{"compound": "hafnium monosilicide (HfSi)", "space_group": "#62", "method": "r²SCAN + defect scattering theory", "remark": "not checked against measurements; this defect holds the excess only below a site fraction of about 3e-08 at 400 °C; only the initial slope, as a whole at.% may add far less; spin-orbit coupling would change it", "vacancy resistivity per at.% of Si in excess of stoichiometry, dilute limit, for vacant Hf sites [μΩ-cm]": 185}